First-principles data

Formula, System, Method, Remark, Result
"2×1-reconstructed Si(001) with rebonded SB steps, otherwise H-terminated", "reaction SiHCl3(g) → SiCl3* + H* (dissociative adsorption) at two neighbouring rebonded atoms at a step's foot (bare Si and bare Si), slab model with a 4.73 nm² lateral cell", transition-state theory on r2SCAN+rVV10, this method missed its lab check on barriers, "log10 of the rate of crossing the barrier in s⁻¹ (from the gas at 1 Torr, per free site, 400 °C) 3.4; log10 of the rate of crossing the barrier in s⁻¹ (from the gas at 1 Torr, per free site, 600 °C) 3.1; log10 of the rate of crossing the barrier in s⁻¹ (from the gas at 1 Torr, per free site, 800 °C) 3.0; log10 of the rate of crossing the barrier in s⁻¹ (from the gas at 1 Torr, per free site, 1000 °C) 2.9; log10 of the rate constant of crossing the barrier in s⁻¹ (from the adsorbed state, 400 °C) 12.0; log10 of the rate constant of crossing the barrier in s⁻¹ (from the adsorbed state, 600 °C) 12.1"
amorphous SiO₂ surface with 4.1 OH groups per square nanometer, "reaction O-H* + WF6 → O-WF5* + HF (first ligand exchange), simulation box cross-sectional area: 1.45 nm2", transition-state theory on RPBE//r2SCAN+rVV10, r2SCAN+rVV10 missed its lab check on barriers; one patch of a glass that a learned potential made; the products lie above the transition state, "log10 of the rate of crossing the barrier in s⁻¹ (from the gas at 1 Torr, per free site, 100 °C) -11.7; log10 of the rate of crossing the barrier in s⁻¹ (from the gas at 1 Torr, per free site, 200 °C) -9.0; log10 of the rate of crossing the barrier in s⁻¹ (from the gas at 1 Torr, per free site, 300 °C) -7.2; log10 of the rate of crossing the barrier in s⁻¹ (from the gas at 1 Torr, per free site, 400 °C) -5.9"